DFT results

1. gas-phase dissociative ionization e⁻ + CF3CF2CHF2 → n-C3F7 + H⁺ + 2 e⁻, parent molecule: 1,1,1,2,2,3,3-heptafluoropropane: r2SCAN-D4//ωB97X-D3(BJ) thermochemical threshold energy at 0 K 17.69 eV
2. gas-phase dissociative electron attachment e⁻ + TaCl4(NMe2) → TaCl4⁻ + NMe2: PBE0-D3(BJ)//ωB97X-D3(BJ) (remark: not checked against measurements; a ground state's spin is unsure) thermochemical threshold energy at 0 K 1.37 eV